Th3TlN [Pm-3m, No. 221] by DFT (r2SCAN) => volume per atom 25 A^3/atom